DFT results

HSE06+D3(BJ) predicts that V_O + N near the interface of amorphous Al₂O₃ on single-layer WSe₂ (1.7 Å from interface 1 on the amorphous Al₂O₃ side) (remark: one site in one model; one charge is only metastable; this method missed its lab check) has a defect level (+1/0) above the valence band edge of monolayer WSe₂ of -0.31 eV and a defect level (0/-1) above the valence band edge of monolayer WSe₂ of -0.25 eV.
TASK gives a vacancy on a W site near the interface of amorphous HfO₂ on monolayer WSe₂ (3.2 Å from interface 1 on the monolayer WSe₂ side, 6-fold Se-coordinated site) (remark: one site in one model; the carrier is trapped on other atoms nearby; not converged with the cell's size; a broken-symmetry spin state; the same calculation in HSE06 missed its lab check) a defect level (-2/-4) above the valence band edge of monolayer WSe₂ of 1.07 eV.